LDA predicts that the half-Heusler RhSbTi(110) surface (8.6 Å thick layer) (remark: doubtful: it includes the strain energy of another functional's geometry) has a γ_surf of 1.88 J/m^2.
WC predicts that the (110) surface of AuZn2Ga [P4/mmm] (12.3 Å film) (remark: doubtful: it includes the strain energy of another functional's geometry) has a γ_surf of 0.58 J/m^2.
PBEsol predicts that a (001)-oriented surface of orthorhombic FeB (iron monoboride) [No. 62] (5.9 Å thick layer) has a γ_surf of 3.28 J/m^2.
EAM (force field) gives the tetragonal PdPtZr6(100) surface [No. 139] (4.7 Å thick layer) a γ_surf of 1.45 J/m^2.
HSE06 predicts that the orthorhombic CdHg2SeTe2(100) surface [No. 44] (11.3 Å thick layer) (remark: doubtful: it includes the strain energy of another functional's geometry) has a γ_surf of 0.18 J/m^2.
MACE-MPA-0 (machine-learned potential) predicts that the tetragonal Ni4Ti(110) surface [No. 87] (7.9 Å thick layer) has a γ_surf of 2.40 J/m^2.
r²SCAN predicts that the cubic CuGaIrPd(110) surface [No. 216] (10.6 Å thick layer) has a γ_surf of 1.77 J/m^2.
BEEF-vdW predicts that the cubic Ir3Mn(111) surface [No. 221] (6.5 Å thick layer) (remark: doubtful: it includes the strain energy of another functional's geometry) has a γ_surf of 2.31 J/m^2.